First-principles data

When RuRh (P4/mmm) is calculated with optB86b-vdW, the volume is 13.7 Å³/atom.